Calculated properties

r2SCAN+rVV10 gives the reaction [C4H7O2]* + Ru(EtCp)2 → EtCp* + [C4H7O2]Ru(EtCp) (Ru(EtCp)2 = bis(ethylcyclopentadienyl)ruthenium) at a full inhibitor layer of butanoic acid (bound by nPrCOOH + OH* → C4H7O2* + H2O; 0.7 per nm²) on methylated a-SiO2 (SiOCH model) with 2.8 Si-CH3 and 1.4 OH per nm² (1.45 nm² supercell) (remark: not checked against measurements; a higher saddle may lie on the way; from a constrained structure, not a true saddle; one patch of a glass that a learned potential made; the slab may have a lower form) a transition-state energy (relative to the separated reactants) of 2.33 eV and an activation barrier (from the adsorbed state) of 3.02 eV.